BiFeSbTe₄, two-dimensional crystal; DFT (PBE); electronic DOS in a window of about ±0.2 eV centered on the Fermi energy: 0.600 states/eV per atom; maximum local spin moment: 3.083 μB
ordered Cd₀.₂₅Mg₀.₇₅O (P4mm); PBE+D3(BJ) (remark: doubtful); electronic DOS in a window of about ±0.2 eV centered on the Fermi energy: 0.028 states/eV per atom
AlMoN₂ (P3̄m1); revPBE; electronic DOS in a window of about ±0.2 eV centered on the Fermi energy: 0.298 states/eV per atom; average band velocity magnitude at E_F: 6.257 10⁵ m/s; Hill shear modulus: 196.9 GPa; Young's modulus (Voigt–Reuss–Hill average): 477.6 GPa; c11: 539.2 GPa; c12: 123.6 GPa
NbPt2S6 (C2/m); vdW-DF-cx; electronic DOS in a window of about ±0.2 eV centered on the Fermi energy: 0.572 states/eV per atom
Al₄CeY (F4̄3m); DFT-LDA (remark: doubtful); electronic DOS in a window of about ±0.2 eV centered on the Fermi energy: 1.423 states/eV per atom
CSi₃ (P4̄m2), +3.6% biaxial strain in the (001) plane; DFT (PBEsol); electronic DOS in a window of about ±0.2 eV centered on the Fermi energy: 0.087 states/eV per atom; strain energy per atom: 24.97 meV per atom; average in-plane stress (tensile positive): 7.420 GPa
Pt3Hg (Pm-3m), -0.8% biaxial strain in the (111) plane; r2SCAN meta-GGA; electronic DOS in a window of about ±0.2 eV centered on the Fermi energy: 0.936 states/eV per atom; average band velocity magnitude at E_F: 4.071 10⁵ m/s; strain energy per atom: 1.121 meV per atom; average in-plane stress (tensile positive): -1.446 GPa
HfNbO₄ (P4̄m2); WC; electronic DOS in a window of about ±0.2 eV centered on the Fermi energy: 0.651 states/eV per atom
BiBrNi₂ (P6̄m2), at 10 GPa; WC; electronic DOS in a window of about ±0.2 eV centered on the Fermi energy: 0.385 states/eV per atom; average band velocity magnitude at E_F: 5.177 10⁵ m/s
GePb3C6 (Cm); DFT (PBE); electronic DOS in a window of about ±0.2 eV centered on the Fermi energy: 0.283 states/eV per atom
GaSb (I-4m2), -1.5% uniaxial strain along [110]; DFT-LDA; electronic DOS in a window of about ±0.2 eV centered on the Fermi energy: 0.380 states/eV per atom; average band velocity magnitude at E_F: 12.22 10⁵ m/s; uniaxial stress σ (positive in tension): -1.840 GPa
WVS4 (P-6m2), on the lattice of WMoS4; r2SCAN meta-GGA; electronic DOS in a window of about ±0.2 eV centered on the Fermi energy: 0.155 states/eV per atom; spin polarization near the Fermi level: -70.95 %; maximum local spin moment: 0.962 μB